Calculated properties

crystal	space group	method	result
YHf2Ni9	R-3m	r²SCAN	average Bader volume of Y 13.8 Å3; average Bader volume of Hf 13.6 Å3; average Bader volume of Ni 13.1 Å3
orthorhombic CdNa2Si2O6	Pmn2_1	r²SCAN	average Bader volume of Na 8.3 Å3; average Bader volume of Cd 14.8 Å3; average Bader volume of Si 2.8 Å3; average Bader volume of O 16.4 Å3
FeCuGe4	I4/mcm	r²SCAN	average Bader volume of Fe 11.3 Å3; average Bader volume of Cu 12.4 Å3; average Bader volume of Ge 16.3 Å3
orthorhombic Sn2Ca3S7	Ima2	r2SCAN+rVV10	average Bader volume of Ca 13.9 Å3; average Bader volume of Sn 18.5 Å3; average Bader volume of S 33.8 Å3
AgSbS2	P21/m	r2SCAN+rVV10	average Bader volume of Ag 21.1 Å3; average Bader volume of Sb 20.6 Å3; average Bader volume of S 24.2 Å3
rhombohedral Ga15In2Zn2	R-3m	r²SCAN	average Bader volume of Zn 17.9 Å3; average Bader volume of In 24.0 Å3; average Bader volume of Ga 19.3 Å3
tetragonal AuVNb2N	P4/mmm	r²SCAN	average Bader volume of Nb 13.8 Å3; average Bader volume of V 11.0 Å3; average Bader volume of Au 24.0 Å3; average Bader volume of N 9.8 Å3
orthorhombic Ga2Zn2Hf	Cmcm	r²SCAN	average Bader volume of Hf 14.9 Å3; average Bader volume of Zn 14.6 Å3; average Bader volume of Ga 18.0 Å3
orthorhombic CoCs2Se2	Ibam	r2SCAN+rVV10	average Bader volume of Cs 39.5 Å3; average Bader volume of Co 13.7 Å3; average Bader volume of Se 39.1 Å3
orthorhombic Zn5AuZr6	Immm	r²SCAN	average Bader volume of Zr 16.6 Å3; average Bader volume of Au 25.8 Å3; average Bader volume of Zn 19.8 Å3
tetragonal Ni5SbAs	P4/mmm	r²SCAN	average Bader volume of Ni 11.6 Å3; average Bader volume of Sb 16.8 Å3; average Bader volume of As 15.0 Å3
BiIn3Te4	Immm	r2SCAN+rVV10	average Bader volume of Bi 28.0 Å3; average Bader volume of In 23.9 Å3; average Bader volume of Te 37.0 Å3
AlGdO3 perovskite	-	r²SCAN	average Bader volume of Gd 13.5 Å3; average Bader volume of Al 3.1 Å3; average Bader volume of O 11.8 Å3
In8SnBi2	Immm	r²SCAN	average Bader volume of In 27.3 Å3; average Bader volume of Sn 27.7 Å3; average Bader volume of Bi 34.7 Å3
monoclinic PdKF5	C2/c	r²SCAN	average Bader volume of K 19.2 Å3; average Bader volume of Pd 10.4 Å3; average Bader volume of F 15.2 Å3
rhombohedral Sn2Au4CaBa	R-3m	r²SCAN	average Bader volume of Ba 26.6 Å3; average Bader volume of Ca 12.0 Å3; average Bader volume of Au 27.4 Å3; average Bader volume of Sn 24.2 Å3